First-principles data

compound  space group  case  theory  result
TaTi2VSi4  Pmm2  -  DFT-PBEsol  enthalpy of formation -0.5 eV atom⁻¹
YAl2GaN4  Cmmm  +3% (010) biaxial strain  DFT-PBE  a-axis lattice constant 6.378 Å; lattice constant b 8.408 Å; lattice parameter c 3.233 Å; density ρ 5.145 g cm⁻³; mean nearest-neighbor separation 2.070 Å; distance from nitrogen to the closest atom in its first coordination shell 1.973 Å
SnSi5C6  R3  uniaxially strained by -2.25% along [1-100], zero transverse strain  DFT-PBE  mean nearest-neighbor separation 1.900 Å; distance from silicon to the closest atom in its first coordination shell 1.854 Å; distance from silicon to the furthest atom in its first coordination sphere 1.973 Å
HfTi3O8  Pmmm  uniaxially strained by +1.6% along [010]  optB86b-vdW  theoretical smallest direct gap 1.813 eV